thermal ALD of PtSi on Si-terminated PtSi(011) (axes b < a < c) from Pt(CH2CHCH2)2, then Si3H8 (doses: 10 Pa for 2 s then 100 Pa for 10 s, with 5 s purges) was studied in a mean-field microkinetic model on RPBE//rev-vdW-DF2 (worse than guessing on published processes) (remark: this model missed its lab check; growth from the precursor alone may be false; the model has no sink for the precursor's carbon, so any that stays limits growth; saturation is unsure, as dense layers rebuild the surface; no growth of PtSi, with solid C favoured; that may be false, as this functional puts deposition too far uphill; not yet steady), where its net Pt deposition per ALD cycle at 200 °C equals 0.0064 atoms/nm², its net Si deposition per ALD cycle at 200 °C equals 0.00 atoms/nm², its net Pt deposition per ALD cycle at 300 °C equals 0.040 atoms/nm², its net Si deposition per ALD cycle at 300 °C equals 0.042 atoms/nm², its net Pt deposition per ALD cycle at 400 °C equals 0.040 atoms/nm² and its net Si deposition per ALD cycle at 400 °C equals 0.040 atoms/nm².